{"compound": "amorphous Ga-Zn mixed oxide with a molar Ga-to-Zn ratio of 2:1", "system": "Ga atom (bonded to 4 O; 3.94 Å from the defect) at interstitial H (charge +1; as a hydroxyl; nearest metals Ga at 2.3 Å, Zn at 2.4 Å, Ga at 2.5 Å, Ga at 2.5 Å and Zn at 2.6 Å)", "method": "r2SCAN meta-GGA", "remark": "such values missed their lab check; a learned potential made the glass", "C_Q (e²qQ/h) of ⁷¹Ga [MHz]": -21.8, "asymmetry parameter η of the electric field gradient tensor": 0.67}